First-principles data

Q: What does LDA (VWN) give for hexagonal ScCdGa (space group P-6m2, #187) (on the lattice of ScAgGa)?
A: The density of states within about 0.2 eV of the Fermi level is 0.659 states/eV per atom and the mean Fermi velocity is 4.593 10⁵ m/s.

Q: What does HISS give for monoclinic NaO3 (space group P21, #4) (at 20 GPa) (remark: doubtful: the cell's symmetry or starting geometry may have kept it from a lower structure)?
A: The density of states within about 0.2 eV of the Fermi level is 0.235 states/eV per atom.

Measurements on Mn3Ga (D0_22, I4/mmm) find an ordered moment of 3.29 μB (for Mn, 2b site, total magnitude, tilted 21 deg from c-axis, neutron diffraction).
Task: estimate the r2SCAN+rVV10 result for cubic Mn3Ga (space group Fm-3m, #225) (remark: not the ground state).
Answer: density of states within about 0.2 eV of the Fermi level 0.917 states/eV per atom, mean Fermi velocity 3.444 10⁵ m/s, spin polarisation near the Fermi level -57.46 % and largest spin moment on one atom 3.856 μB

Task: estimate the r2SCAN+D3(BJ) result for rhombohedral In2Ga2P3Sb (space group R3m, #160).
Answer: density of states within about 0.2 eV of the Fermi level 0.022 states/eV per atom

Q: What does BEEF-vdW give for SrAgO2 (space group P4/mmm) (-0.8% uniaxial strain along [001])?
A: The density of states within about 0.2 eV of the Fermi level is 0.174 states/eV per atom, the mean Fermi velocity is 7.526 10⁵ m/s, the energy relative to the unstrained cell is 0.480 meV/atom and the uniaxial stress, positive in tension is -1.004 GPa.

Task: estimate the HSE06 result for YSi2 (space group P6/mmm) (+1.2% shear strain between [0001] and [1-100]).
Answer: density of states within about 0.2 eV of the Fermi level 0.579 states/eV per atom, mean Fermi velocity 6.771 10⁵ m/s, energy relative to the unstrained cell 0.331 meV/atom and shear stress 0.513 GPa

Task: estimate the r²SCAN result for hexagonal Ta2Al (space group P63/mmc, #194).
Answer: density of states within about 0.2 eV of the Fermi level 0.592 states/eV per atom

Task: estimate the PBEsol+SOC result for Mn3Ga2Al (space group Cmmm).
Answer: density of states within about 0.2 eV of the Fermi level 0.523 states/eV per atom, largest spin moment on one atom 2.557 μB and largest orbital moment on one atom, in size 0.023 μB

Task: estimate the r²SCAN result for orthorhombic Ca2LaSe3 (space group Immm, #71).
Answer: density of states within about 0.2 eV of the Fermi level 0.350 states/eV per atom

Q: What does HSE06 give for hexagonal Hf4AlPC2 (space group P-6m2, #187)?
A: The density of states within about 0.2 eV of the Fermi level is 0.303 states/eV per atom, the shear modulus (Hill average) is 121.2 GPa, the Young's modulus (Hill average) is 290.9 GPa, the elastic constant C11 is 311.0 GPa, the elastic constant C12 is 75.25 GPa and the elastic constant C13 is 94.63 GPa.

Q: What does r²SCAN give for monoclinic Ca4Pd4ZnHg (space group C2/m, #12)?
A: The density of states within about 0.2 eV of the Fermi level is 0.404 states/eV per atom.

Task: estimate the r²SCAN result for TiMoP (space group Pmmn).
Answer: density of states within about 0.2 eV of the Fermi level 0.622 states/eV per atom

Task: estimate the r²SCAN result for orthorhombic TiMo3B4 (space group Pmm2, #25).
Answer: density of states within about 0.2 eV of the Fermi level 0.360 states/eV per atom

Task: estimate the PBEsol result for rhombohedral Ti4CN3 (space group R-3m, #166).
Answer: density of states within about 0.2 eV of the Fermi level 0.358 states/eV per atom

Task: estimate the LDA result for Sc3ZnC (space group P63/m).
Answer: density of states within about 0.2 eV of the Fermi level 0.766 states/eV per atom

Task: estimate the PBEsol result for orthorhombic HfNb2 (space group Cmcm, #63) (on the lattice of TiNb2).
Answer: density of states within about 0.2 eV of the Fermi level 1.205 states/eV per atom